bare Ru(0001) slab, (1-ethyl-1,4-cyclohexadiene)(ethylbenzene)ruthenium adsorbed on a full inhibitor layer of aniline (bound by aniline → C6H6N* + ½ H2; 1.9 per nm²), simulation cell cross-section 1.57 nm² by r2SCAN+rVV10 => closest H···Ru contact, H of the molecule to Ru of the surface 2.94 Å, Ru height of the precursor above the pristine layer's top heavy atom 3.3 Å, net QTAIM (Bader) charge of the adsorbed species -0.03 e
β-Si3N4(0001) with 6.0 OH and 6.0 NH per nm², carrying the product of O-H* + Ru(EtCp)2 → O-Ru(EtCp)* + EtCpH, H2 adsorbed, simulation cell cross-section 1.50 nm² by r2SCAN+rVV10 (remark: includes a rearrangement of the surface; the slab has a lower form) => closest H···Ru contact, H of the molecule to Ru of the surface 1.74 Å, maximum H–H bond extension Δr/r0 in the molecule on adsorption 14 %, net QTAIM (Bader) charge of the adsorbed species -0.03 e